Calculated properties

Q: What does PET-OMAD-S (machine-learned potential) give for AgLuSrSe3 (space group Cmcm, orthorhombic)?
A: The ΔEf is -1.4 eV atom⁻¹.

Task: estimate the OFR2 result for AgCu3Cl4 (space group I-42m, tetragonal).
Answer: ΔEf -0.5 eV atom⁻¹

Task: estimate the PET-OMat-S (machine-learned potential) result for AuTi2 (space group I4/mcm, tetragonal).
Answer: ΔEf -0.1 eV atom⁻¹

Q: What does r2SCAN give for InY3 (space group P4/mmm, tetragonal)?
A: The ΔEf is -0.3 eV atom⁻¹.

Task: estimate the r2SCAN result for V3Ta2HfN6 (space group P-6m2, hexagonal).
Answer: ΔEf -1.3 eV atom⁻¹

Task: estimate the SevenNet-0 (machine-learned potential) result for KLuO2 (space group P63/mmc).
Answer: ΔEf -2.9 eV atom⁻¹

Task: estimate the r2SCAN+rVV10 result for Fe8In (space group I4/mmm).
Answer: ΔEf 0.1 eV atom⁻¹

Q: What does r2SCAN give for Zn2Cu2CaB (space group P4/mmm, tetragonal)?
A: The ΔEf is -0.1 eV atom⁻¹.